compound; system; theory; remark; result
a-Al₂O₃ with an OH site density of 7.2 sites/nm²; reaction O-H* + GeH4 → O-GeH3* + H2, 1.11 nm² periodic slab model; HSE06-D3(BJ)//r2SCAN+rVV10; "r2SCAN+rVV10 missed its lab check on barriers; a higher saddle may lie on the way; a lower path may exist; includes a surface proton's move; one patch of a glass that a learned potential made; other bonds change too; the slab has a lower form"; activation energy from the adsorbed state 1.72 eV
TaF₅/a-SiO₂ with 4.1 surface OH groups per nm²; adsorbed as the whole molecule, 0.69 per square nanometre; ωB97M-V//r2SCAN+rVV10; "the same calculation in r2SCAN+rVV10 missed its lab check; one small patch, and a learned potential made the glass; counts from the monomer, though the vapour can be largely dimers; the surface is metastable, as it has a lower form"; adsorption energy E_ads (negative = exothermic) -1.38 eV